Computed values

Task: estimate the r2SCAN+rVV10 result for amorphous hafnium barium oxide (Ba/(Hf+Ba) = 0.3) (remark: a learned potential made the glass).
Answer: mass density (ρ) 7.843 g/cm3, modulus of elasticity in tension 91.2 GPa, average cation coordination 6.50, mean bond length 2.337 angstrom and formation energy per atom -3.62 eV atom⁻¹

Task: estimate the r2SCAN+rVV10 result for a-Te-Ge-As (33 at.% Ge and 14 at.% As, balance Te) (remark: a learned potential made the glass).
Answer: mass density (ρ) 5.388 g/cm3, modulus of elasticity in tension 25.7 GPa, average CN 2.82, mean bond length 2.651 angstrom and formation energy per atom 0.0649 eV atom⁻¹

Q: What does r²SCAN give for amorphous Co56B24P11Hf9 (remark: a learned potential made the glass)?
A: The mass density (ρ) is 8.847 g/cm3, the mean bond length is 2.422 angstrom and the formation energy per atom is -0.239 eV atom⁻¹.

Q: What does r2SCAN+rVV10 give for a-Se-Sb-Ge (39 at.% Sb and 13 at.% Ge, balance Se) (remark: a learned potential made the glass)?
A: The mass density (ρ) is 5.221 g/cm3, the modulus of elasticity in tension is 23.1 GPa, the average CN is 2.79, the mean bond length is 2.635 angstrom and the formation energy per atom is -0.114 eV atom⁻¹.

Q: What does r²SCAN give for Co-B-P metallic glass (19 at.% B and 7 at.% P, balance Co) (remark: a learned potential made the glass)?
A: The mass density (ρ) is 8.093 g/cm3, the average CN is 12.0, the mean bond length is 2.398 angstrom and the formation energy per atom is -0.0276 eV atom⁻¹.

Q: What does r2SCAN+rVV10 give for amorphous hafnium aluminum titanium oxide (Al/(Hf+Al+Ti) = 0.21, Ti/(Hf+Al+Ti) = 0.09) (remark: a learned potential made the glass)?
A: The mass density (ρ) is 7.844 g/cm3, the modulus of elasticity in tension is 146 GPa, the average cation coordination is 5.96, the mean bond length is 2.040 angstrom and the formation energy per atom is -3.59 eV atom⁻¹.

Task: estimate the r²SCAN result for Ni-Zr metallic glass (45 at.% Zr, balance Ni) (remark: a learned potential made the glass).
Answer: mass density (ρ) 7.701 g/cm3, average CN 12.0, mean bond length 2.817 angstrom and formation energy per atom -0.331 eV atom⁻¹

Q: What does r2SCAN+rVV10 give for a-SiBaON (26.1 at.% Si, 16 at.% Ba, 37 at.% O and 20.8 at.% N) (remark: a learned potential made the glass)?
A: The mass density (ρ) is 4.064 g/cm3, the modulus of elasticity in tension is 71.2 GPa, the average cation coordination is 5.26, the mean bond length is 2.303 angstrom and the formation energy per atom is -2.43 eV atom⁻¹.

Q: What does r2SCAN+rVV10 give for amorphous aluminum hafnium strontium niobium oxide (Hf/(Al+Hf+Sr+Nb) = 0.31, Sr/(Al+Hf+Sr+Nb) = 0.27, Nb/(Al+Hf+Sr+Nb) = 0.06) (remark: a learned potential made the glass)?
A: The mass density (ρ) is 5.601 g/cm3, the modulus of elasticity in tension is 96.2 GPa, the average cation coordination is 5.59, the mean bond length is 2.162 angstrom and the formation energy per atom is -3.40 eV atom⁻¹.

Q: What does r2SCAN+rVV10 give for amorphous Sn52Si23In19Zr6 oxide (remark: a learned potential made the glass)?
A: The mass density (ρ) is 5.535 g/cm3, the modulus of elasticity in tension is 104 GPa, the average cation coordination is 5.40, the mean bond length is 2.012 angstrom and the formation energy per atom is -2.12 eV atom⁻¹.

Task: estimate the r²SCAN result for Co-P-Y metallic glass (16 at.% P and 16 at.% Y, balance Co) (remark: a learned potential made the glass).
Answer: mass density (ρ) 7.057 g/cm3, average CN 11.6, mean bond length 2.655 angstrom and formation energy per atom -0.279 eV atom⁻¹

Q: What does r²SCAN give for Mo-Ti-Ta metallic glass (16 at.% Ti and 12 at.% Ta, balance Mo) (remark: a learned potential made the glass)?
A: The mass density (ρ) is 9.899 g/cm3, the average CN is 12.9, the mean bond length is 2.909 angstrom and the formation energy per atom is 0.216 eV atom⁻¹.

Task: estimate the r2SCAN+rVV10 result for amorphous indium tin zinc silicon oxide (Sn/(In+Sn+Zn+Si) = 0.18, Zn/(In+Sn+Zn+Si) = 0.13, Si/(In+Sn+Zn+Si) = 0.05) (remark: a learned potential made the glass).
Answer: mass density (ρ) 6.520 g/cm3, modulus of elasticity in tension 119 GPa, average cation coordination 5.54, mean bond length 2.111 angstrom and formation energy per atom -1.83 eV atom⁻¹

Q: What does r2SCAN+rVV10 give for a-HfYSiON (18.6 at.% Hf, 14.5 at.% Y, 4.1 at.% Si, 54.7 at.% O and 8.2 at.% N) (remark: a learned potential made the glass)?
A: The mass density (ρ) is 7.216 g/cm3, the modulus of elasticity in tension is 137 GPa, the average cation coordination is 6.06, the mean bond length is 2.167 angstrom and the formation energy per atom is -3.43 eV atom⁻¹.

Task: estimate the r2SCAN+rVV10 result for amorphous tin zirconium indium zinc oxide (Zr/(Sn+Zr+In+Zn) = 0.11, In/(Sn+Zr+In+Zn) = 0.09, Zn/(Sn+Zr+In+Zn) = 0.05) (remark: a learned potential made the glass).
Answer: mass density (ρ) 6.393 g/cm3, modulus of elasticity in tension 134 GPa, average cation coordination 5.89, mean bond length 2.081 angstrom and formation energy per atom -1.95 eV atom⁻¹

Task: estimate the r2SCAN+rVV10 result for amorphous hafnium zirconium lanthanum oxide (Zr/(Hf+Zr+La) = 0.32, La/(Hf+Zr+La) = 0.11) (remark: a learned potential made the glass).
Answer: mass density (ρ) 7.787 g/cm3, modulus of elasticity in tension 133 GPa, average cation coordination 6.48, mean bond length 2.163 angstrom and formation energy per atom -3.72 eV atom⁻¹

Task: estimate the r2SCAN+rVV10 result for amorphous Sb22S78 (remark: a learned potential made the glass).
Answer: mass density (ρ) 3.182 g/cm3, modulus of elasticity in tension 14.7 GPa, mean bond length 2.338 angstrom and formation energy per atom -0.0471 eV atom⁻¹

Task: estimate the r2SCAN+rVV10 result for a-Se-Si-Sb (24 at.% Si and 17 at.% Sb, balance Se) (remark: a learned potential made the glass).
Answer: mass density (ρ) 3.853 g/cm3, modulus of elasticity in tension 12.6 GPa, average CN 2.66, mean bond length 2.415 angstrom and formation energy per atom -0.303 eV atom⁻¹

Q: What does r2SCAN+rVV10 give for a-Sb-Te-As-S (29 at.% Te, 15 at.% As and 9 at.% S, balance Sb) (remark: a learned potential made the glass)?
A: The mass density (ρ) is 5.607 g/cm3, the modulus of elasticity in tension is 24.0 GPa, the average CN is 2.75, the mean bond length is 2.775 angstrom and the formation energy per atom is 0.0273 eV atom⁻¹.

Task: estimate the r2SCAN+rVV10 result for a-Se-Sb-P (11 at.% Sb and 8 at.% P, balance Se) (remark: a learned potential made the glass).
Answer: mass density (ρ) 4.372 g/cm3, modulus of elasticity in tension 16.5 GPa, mean bond length 2.426 angstrom and formation energy per atom -0.00454 eV atom⁻¹

Task: estimate the r2SCAN+rVV10 result for amorphous hafnium yttrium aluminum lanthanum oxide (Y/(Hf+Y+Al+La) = 0.2, Al/(Hf+Y+Al+La) = 0.17, La/(Hf+Y+Al+La) = 0.15) (remark: a learned potential made the glass).
Answer: mass density (ρ) 7.305 g/cm3, modulus of elasticity in tension 137 GPa, average cation coordination 6.24, mean bond length 2.180 angstrom and formation energy per atom -3.70 eV atom⁻¹

Task: estimate the r2SCAN+rVV10 result for amorphous Al58Si24Ta18 oxide (remark: a learned potential made the glass).
Answer: mass density (ρ) 4.073 g/cm3, modulus of elasticity in tension 117 GPa, average cation coordination 4.60, mean bond length 1.803 angstrom and formation energy per atom -3.09 eV atom⁻¹

Q: What does r2SCAN+rVV10 give for amorphous zirconium strontium tantalum oxide (Sr/(Zr+Sr+Ta) = 0.14, Ta/(Zr+Sr+Ta) = 0.13) (remark: a learned potential made the glass)?
A: The mass density (ρ) is 5.721 g/cm3, the modulus of elasticity in tension is 117 GPa, the average cation coordination is 6.54, the mean bond length is 2.193 angstrom and the formation energy per atom is -3.55 eV atom⁻¹.

Q: What does r2SCAN+rVV10 give for a-IGTO (Sn:Ga:In = 73:20:7) (remark: a learned potential made the glass)?
A: The mass density (ρ) is 6.502 g/cm3, the modulus of elasticity in tension is 135 GPa, the average cation coordination is 5.70, the mean bond length is 2.052 angstrom and the formation energy per atom is -1.79 eV atom⁻¹.

Task: estimate the r2SCAN+rVV10 result for a-Se-As (32 at.% As, balance Se) (remark: a learned potential made the glass).
Answer: mass density (ρ) 4.348 g/cm3, modulus of elasticity in tension 13.8 GPa, average CN 2.33, mean bond length 2.415 angstrom and formation energy per atom -0.0147 eV atom⁻¹

Task: estimate the r2SCAN+rVV10 result for a-S-Ge (23 at.% Ge, balance S) (remark: a learned potential made the glass).
Answer: mass density (ρ) 2.475 g/cm3, modulus of elasticity in tension 12.3 GPa, average CN 2.46, mean bond length 2.191 angstrom and formation energy per atom -0.176 eV atom⁻¹

Task: estimate the r2SCAN+rVV10 result for amorphous Ge10Te58Se32 (remark: a learned potential made the glass).
Answer: mass density (ρ) 5.219 g/cm3, modulus of elasticity in tension 18.3 GPa, average CN 2.32, mean bond length 2.628 angstrom and formation energy per atom 0.0251 eV atom⁻¹

Task: estimate the r2SCAN+rVV10 result for a-SiLaBON (27 at.% Si, 6.8 at.% La, 4.2 at.% B, 45.3 at.% O and 16.8 at.% N) (remark: a learned potential made the glass).
Answer: mass density (ρ) 3.342 g/cm3, modulus of elasticity in tension 91.8 GPa, average cation coordination 4.33, mean bond length 1.882 angstrom and formation energy per atom -2.51 eV atom⁻¹

Q: What does r2SCAN+rVV10 give for a-Ge-S-Se-Te (21 at.% S, 16 at.% Se and 13 at.% Te, balance Ge) (remark: a learned potential made the glass)?
A: The mass density (ρ) is 4.563 g/cm3, the modulus of elasticity in tension is 31.8 GPa, the average CN is 2.99, the mean bond length is 2.489 angstrom and the formation energy per atom is -0.0856 eV atom⁻¹.

Q: What does r2SCAN+rVV10 give for amorphous silicon aluminum oxide (Si<sub>0.91</sub>Al<sub>0.09</sub>O<sub>1.955</sub>) (remark: a learned potential made the glass)?
A: The mass density (ρ) is 2.260 g/cm3, the modulus of elasticity in tension is 71.5 GPa, the average cation coordination is 4.00, the mean bond length is 1.630 angstrom and the formation energy per atom is -2.98 eV atom⁻¹.

Q: What does r²SCAN give for Fe-Si-Nb-B metallic glass (19 at.% Si, 10 at.% Nb and 7 at.% B, balance Fe) (remark: a learned potential made the glass)?
A: The mass density (ρ) is 7.051 g/cm3, the average CN is 12.2, the mean bond length is 2.572 angstrom and the formation energy per atom is -0.0675 eV atom⁻¹.

Task: estimate the r2SCAN+rVV10 result for amorphous Si88Ca12 oxynitride with 17% N (remark: a learned potential made the glass).
Answer: mass density (ρ) 2.555 g/cm3, modulus of elasticity in tension 93.6 GPa, average cation coordination 4.22, mean bond length 1.781 angstrom and formation energy per atom -2.64 eV atom⁻¹